First-principles data

Task: estimate the r2SCAN+rVV10 result for AsLa2Te in P4/mmm.
Answer: ρλ along the worst axis 22.8 ×10⁻¹⁶ Ω m²

Task: estimate the r²SCAN result for Rh3Sm in P63/mmc.
Answer: ρλ along the worst axis 16.0 ×10⁻¹⁶ Ω m²

Task: estimate the r²SCAN result for AlMo4V5 in P4/mmm.
Answer: ρλ along the worst axis 45.5 ×10⁻¹⁶ Ω m²

Task: estimate the r²SCAN result for La4Mg5 in I4/mmm.
Answer: ρλ along the worst axis 43.8 ×10⁻¹⁶ Ω m²